Computed values

Cs2MgGeTe4 in C2 | r²SCAN+rVV10 | ρ_calc: 4.45 g/cm3 | energy relative to competing phases: 8 meV per atom | cohesive energy: 3.06 eV atom⁻¹
B₂Ir₃La in P6/mmm | r2SCAN | ρ_calc: 14.69 g/cm3 | energy relative to competing phases: 41 meV per atom | cohesive energy: 6.99 eV atom⁻¹ | total density of states (TDOS) at E_F: 0.32 per eV per atom
MoAsTe2 in P-3m1 | r²SCAN+rVV10 | ρ_calc: 6.91 g/cm3 | energy relative to competing phases: 1 meV per atom | cohesive energy: 3.75 eV atom⁻¹
Cu₂O₅Pd₃ in Cccm | r²SCAN+U | ρ_calc: 7.42 g/cm3 | energy relative to competing phases: 0 meV per atom
GaNi₃Te₂ in P6₃/mmc | r²SCAN+rVV10 | ρ_calc: 7.68 g/cm3 | energy relative to competing phases: -10 meV per atom | cohesive energy: 4.11 eV atom⁻¹ | total density of states (TDOS) at E_F: 0.61 per eV per atom
HgPt in P4/mmm | PBEsol | ρ_calc: 19.15 g/cm3 | total density of states (TDOS) at E_F: 0.27 per eV per atom
Al₂BeP₄Si in I4̄ | r2SCAN | ρ_calc: 2.41 g/cm3 | energy relative to competing phases: 18 meV per atom | cohesive energy: 4.24 eV atom⁻¹
MgNiO₆Pr₂ in P2₁/c | r2SCAN | ρ_calc: 6.80 g/cm3 | energy relative to competing phases: -45 meV per atom